Computed values

We ran HISS on the v_Sb⁰ defect (site 1 of 2) in Al₆PAs₃Sb₂ (space group P3m1) (48-atom supercell) (remark: doubtful) and found that its net spin moment of the cell is 0.500 μB and its largest spin moment on one atom is 0.062 μB.
We ran HISS on the Si_In defect in In₂Sc₆O (space group Fm3̄m) (1 in every 8 substituted) and found that its density of states within about 0.4 eV of the Fermi level is 0.799 states/eV per atom.
We ran PBEsol on SnTi₃ (space group I4/mmm) and found that its density of states within about 0.2 eV of the Fermi level is 1.122 states/eV per atom and its mean Fermi velocity is 2.272 10⁵ m/s.
When the v_Al⁰ defect (site 1 of 2) in ordered YIn₀.₂Al₀.₈ (space group P4/mmm) (40-atom supercell) is calculated with LDA, the density of states within about 0.4 eV of the Fermi level is 0.535 states/eV per atom.